compound  symmetry  method  result
SiSn  P3m1  PBEsol  median energy of optical transitions 3.031 eV
Co7Cu  No. 44  MACE-MPA-0 (machine-learned potential)  formation energy 0.05 eV per atom